Simulation summary

Calculations on Na$_{2}$Tm$_{2}$B$_{2}$TeO$_{10}$ (space group #14) with r²SCAN yield a formation energy per atom of -2.7 eV/atom.
Calculations on C$_{22}$H$_{24}$N$_{4}$O$_{10}$ (space group #2) with r2SCAN+rVV10 yield a formation energy per atom of -0.4 eV/atom.
With r²SCAN, we obtain for KBS$_{4}$O$_{12}$Cl$_{4}$ (space group #9) a formation energy per atom of -1.4 eV/atom.
With r²SCAN, we obtain for VMo2Mn5B2 (space group P4/mbm) a formation energy per atom of -0.2 eV/atom.
Calculations on La$_{2}$YAs$_{3}$ (space group #164) with r2SCAN+rVV10 yield a formation energy per atom of -1.8 eV/atom.
With r²SCAN, we obtain for Sr$_{3}$Pd$_{2}$Ag$_{3}$ (space group #63) a formation energy per atom of -0.4 eV/atom.
With r²SCAN, we obtain for RaCa$_{2}$Y$_{6}$O$_{12}$ (space group #174) a formation energy per atom of -3.6 eV/atom.
Calculations on Sb2(HPO3)3 (space group P-1) with r²SCAN yield a formation energy per atom of -1.6 eV/atom.